1. P6/mmm ThNi2(10-10)/Cmcm ZrGe2(021) interface: r²SCAN+rVV10 separation work 3.89 J/m^2, shortest distance across the interface 2.28 Å, contact potential difference -0.17 eV